Simulation summary

| Formula | System | Functional | Remark | Nuclear quadrupole coupling constant C_Q of ⁷¹Ga [MHz] |
|---|---|---|---|---|
| InGaZnO4 in the amorphous state | Ga atom (bonded to 4 O; to 5 O without the defect; 2.09 Å from the defect) at an O vacancy holding two H (charge +2; as one H on metal and a hydroxyl; the missing O was bonded to 1 In and 2 Ga; nearest metals Ga at 1.9 Å, Ga at 2.1 Å, In at 2.3 Å, Zn at 2.9 Å and Zn at 3.1 Å) | HSE06 on r2SCAN geometries | such values missed their lab check; a learned potential made the glass; includes a lasting rearrangement of the glass | 20.5 |